First-principles data

Formula, Space group, Theory, Volume [Å³ per atom]
orthorhombic Er3Pd2B14, #65, r2SCAN, 10.4